Computed values

MACE-MPA-0 (machine-learned potential) predicts that a neutral N vacancy in w-BN [P63mc] (36-atom cell, N-rich) has a defect formation energy of 6.95 eV.
r2SCAN gives ordered Sn₀.₅Ge₀.₂₅Si₀.₂₅(112̄0) surface [R3m] (H-terminated 4.2 Å slab) an ionization energy of 5.14 eV.
r2SCAN predicts that the (10-10) surface of anti-CdI2-type Ti2O [P-3m1] (10.3 Å film) has a theoretical band gap of 0.00 eV.
PBE gives the (11-20) surface of AlB2P3 [P3m1] (6.8 Å film) an electron affinity of 4.68 eV.
MACE-MPA-0 (machine-learned potential) predicts that TiCo₃Al₂ [Pmma] has a volume of 12.1 Å³/atom.
PBE predicts that δ-TiN(110) surface (film thickness 6.0 Å) has a work function of 3.28 eV. Experiment gives TiN (Fm-3m) a work function of 4.7 eV.
PBEsol predicts that ScInGa₂N₄ [Pm] has a volume of 13.0 Å³/atom.
PBE+D3 gives a neutral sulfur vacancy (V_{S}) in ordered AlSe₀.₅S₀.₅ [P6̄m2] (32-atom supercell, +1.5% in-plane biaxial strain, (0001)-oriented in the ordered crystal's frame, pure-element reservoirs) (remark: doubtful: it includes the strain energy of another functional's geometry) a defect formation energy of 3.94 eV.